Simulation summary

amorphous ZnO-GeO2-SnO2 (30 mol% GeO2 and 16 mol% SnO2, balance ZnO) by r²SCAN+rVV10 (remark: a learned potential made the glass) => harmonic heat capacity (100 K) 0.210 J/(g K), harmonic heat capacity (150 K) 0.303 J/(g K), harmonic heat capacity (200 K) 0.374 J/(g K), harmonic heat capacity (250 K) 0.427 J/(g K), harmonic heat capacity (300 K) 0.467 J/(g K), harmonic heat capacity (400 K) 0.519 J/(g K)
amorphous Al2O3-TiO2 (38.7 mol% TiO2, balance Al2O3) by r²SCAN+rVV10 (remark: a learned potential made the glass) => electronic dielectric constant 3.46, static dielectric constant 13.0
amorphous HfO2-Al2O3-ZrO2-SiO2 (15.6 mol% ZrO2, 11.1 mol% Al2O3 and 6.7 mol% SiO2, balance HfO2) by r²SCAN+rVV10 (remark: a learned potential made the glass; this method failed its lab check; its conductivities tend to be low) => Allen-Feldman thermal conductivity at 300 K 0.822 W/(m K), thermal diffusivity at 300 K 0.328 mm²/s
amorphous In0.1429Ga0.1429Zn0.1429O0.5714, Pd-for-In substitution, mean over sites by HSE06 (remark: this method failed its lab check; a learned potential made the glass; often metastable) => transition level above valence band (-1/-2) 3.59 eV, transition level below conduction band (-1/-2) -0.90 eV, transition level above valence band (-2/-3) 3.84 eV, transition level below conduction band (-2/-3) -1.14 eV, transition level above valence band (-1/-3) 3.71 eV, transition level below conduction band (-1/-3) -1.02 eV